Computed values

| crystal | system | method | remark | E_ad (negative values indicate attraction to the surface) [eV] |
|---|---|---|---|---|
| SiH3(NiPr2) adsorbate on a substrate-free WSe2 monolayer | adsorbed without dissociation, 0.66/nm² | rev-vdW-DF2//r2SCAN+rVV10 | not checked against measurements | -0.49 |
| trimethyl(pyrrolidino)silane adsorbed on bare Cu(111) | coverage 0.67 per nm², intact | vdW-DF2 | the same calculation in r2SCAN+rVV10 missed its lab check | -0.64 |
| CF2 over Ir(111) partly covered by a (2×2) O adlayer of one-quarter monolayer in fcc threefold hollows | adsorbed without dissociation, 0.98/nm² | r2SCAN+rVV10 | not checked against measurements; at best metastable, as a reacted form is lower in r2SCAN+rVV10 | -3.03 |
| SiH2(NEt2)2 adsorbed on Si(100)-(2×1), with one OH and one H on each dimer, and every OH on the same side of the row | adsorbed without dissociation, 0.42/nm² | rev-vdW-DF2//r2SCAN+rVV10 | not checked against measurements | -0.75 |